HSE06 ΔSCF on r2SCAN+rVV10 geometries predicts that a C atom (bonded to H and 2 C; one of 2 alike) of intact adsorbed pyridine on bare 2×2 adatom–rest-atom reconstructed (111) face of Si (coverage = 0.65/nm2) (remark: not checked against measurements; the real surface's full reconstruction is left out) has a core-level C 1s binding-energy shift (relative to C bonded to H and 2 C in gaseous pyridine, the lower in binding energy of 2 such) of -1.89 eV. r2SCAN+rVV10//rev-vdW-DF2 predicts that the surface reaction TaCl₅* → TaCl₄* + Cl* on aluminum-terminated Al₃Ta(110) precovered with 5.0 C₂H₅/nm² (lateral cell area: 1.4 nm²) (remark: the same calculation in rev-vdW-DF2 missed its lab check on clean surfaces' barriers; the layer rearranges into a higher form than its reference, and a lower one may exist; no saddle was found on the path; it binds differently on the clean surface) has an energy of the proposed path's top less that on the clean surface, both relative to the gas of 2.51 eV. DD-PBE0 on HSE06 geometries gives the (Cuᵢ–Mg(Si)) defect complex in α-quartz SiO₂ (P3₂21) (charge +2, spin 3/2, about C1 symmetry, nucleus: O with 1 Si at 1.68 Å and 1 Mg at 1.95 Å, with the most spin) an isotropic ¹⁷O hyperfine coupling a of -18.8 MHz, an axial ¹⁷O hyperfine coupling b (A∥ = a + 2b) of -45.5 MHz, a quadrupole coupling eQVzz/h of ¹⁷O of -15.7 MHz and a net spin on the atom (in its Voronoi cell) of 0.920 electrons. DD-PBE0 on r2SCAN geometries gives Ti_i in amorphous Al₂O₃ (q = 0, average of the lowest-energy sites of the cells) (remark: not checked against measurements; a learned potential made the glass; charge or spin leaves the guest in some cells) a solution energy (against a free Ti atom) of -2.32 eV. DD-r2SCAN predicts that the C(O) defect in monoclinic ZrO₂ (3-coordinate O site, mean O–Zr bond length 2.09 Å, spin-only moments 2 μB (charge +2) and 1 μB (charge +1), charge +2 in a higher-lying local minimum) (remark: one charge is never the lowest (negative U); the host also self-traps holes; such values missed their lab check) has a vertical emission energy if radiative (hole capture at charge +1) of 2.15 eV and a vertical photoionization energy (hole release from charge +2) of 4.16 eV. r2SCAN+rVV10 with HSE06 band edges predicts that the Se(Te) defect in tellurobismuthite (Bi₂Te₃) (at the 3a Wyckoff position with 6 Bi nearest neighbours, average distance 3.27 Å) (remark: this method missed its lab check) has an only stable charge of 0.00 e. DFT-r2SCAN predicts that an O atom (neighbours Ga at 1.79 Å (which has 4 O), Ga at 1.85 Å (3 O), Zn at 1.95 Å (4 O); 3.06 Å from the defect) at an O vacancy holding one H (charge 0; as H on metal; the missing O was bonded to 1 Ga and 2 Zn; nearest metals Zn at 1.8 Å, Ga at 1.9 Å, Zn at 2.0 Å, Zn at 2.7 Å and Zn at 3.3 Å) in amorphous InGaZnO4 (remark: a learned potential made the glass; it may ionize in a larger cell; this form is never the stable one in HSE06) has a net s spin on the atom (in its PAW sphere) of 0.009 electrons and a net p spin on the atom (in its PAW sphere) of 0.036 electrons. DFT-r2SCAN predicts that the Ir Σ5 (210)[001] symmetric tilt grain boundary (fcc) (tensile test perpendicular to the GB plane at 0 K with fixed in-plane lattice parameters, 30-site bicrystal 3.9 Å wide at its narrowest, GBs 13 Å apart, E_cut = 450 eV) (remark: not checked against measurements; less sure, as a step didn't converge; a rearranged structure's, as it gave way in part first, so it may depend much on the loading steps; usually a few % past an instability) has an ideal tensile strength (the highest normal stress) of 32.1 GPa. G0W0 from r2SCAN + r2SCAN relaxation energies predicts that the Pt(Zr) defect in ZrHfO₄ (P1̄) (alloy with ordered site occupancies) (remark: spin-orbit coupling matters here, and is left out; less sure for a partly filled d or f shell; the host's gap may be too narrow; not converged with the cell's size; not checked against measurements) has a transition level above valence band (+1/0) of 0.70 eV and a transition level above valence band (0/-2) of 2.97 eV. PBE0-D3(BJ) on r2SCAN+rVV10 geometries gives one Ar atom in amorphous-phase Y₂O₃ (at the migration bottleneck of one glass model, centred 1.69 Å from the nearest atom before gas insertion, tightest contact 2.68 Å from guest Ar to host O) (remark: not checked against measurements; a learned potential made the glass; bonds of the glass change; what the saddle joins is unconfirmed; a lower path may be missing; the top is approximate, as no saddle converged) a barrier to permeation (highest point of the easiest path through the glass, relative to the free gas) of 3.80 eV and a barrier to diffusion (highest point of the easiest path through the glass, relative to the lowest site) of 3.02 eV. RPBE//rev-vdW-DF2 gives CH3 adsorbed on Al/Sc-terminated Al3Sc(111) precovered with 8.6 CH3 per nm² (1.16 nm² cell) (remark: the same calculation in rev-vdW-DF2 missed its lab check on clean surfaces) an adsorption energy (negative if bound) of -0.60 eV and a change in adsorption energy from the clean surface (positive if weaker) of 1.05 eV. r2SCAN+rVV10 + harmonic transition-state theory on rescaled rev-vdW-DF2 geometries and vibrations gives B out-diffusion at the Al-terminated γ-TiAl(110) surface (indices of the four-atom cell, 1.5 B atoms/nm², from its most stable site 2.15 to 5 Å deep to that up to 2.15 Å deep) (remark: not checked against measurements; the slab may have a lower magnetic state; a whole plane shifted sideways, so it may depend on the slab's size) a log10 of the rate constant in s⁻¹ (200 °C) of -9.5, a log10 of the rate constant in s⁻¹ (300 °C) of -5.6 and a log10 of the rate constant in s⁻¹ (400 °C) of -2.8.